Calculated properties

## Nd4NiGa18 (I4/mmm)
r2SCAN results
shear modulus G: 28 GPa
Young's modulus E: 75 GPa

## Cd5OS4 (I-4m2)
r2SCAN+rVV10 results
shear modulus G: 15 GPa
Young's modulus E: 42 GPa

## Li7MnTa8O24 (C2/m)
r2SCAN results
shear modulus G: 50 GPa
Young's modulus E: 132 GPa

## Mo16Ni31Ir (Fmm2)
PBEsol results
shear modulus G: 108 GPa
Young's modulus E: 285 GPa